Within SevenNet-l3i5 (machine-learned potential), BaV2PdO8 in P-3 (-1% biaxial strain in the (11-20) plane) is found to have a volume per atom of 15.2 A^3/atom.
Sr2Al3 in Fdd2 was studied in HSE06, where its computed electronic band gap equals 0.00 eV.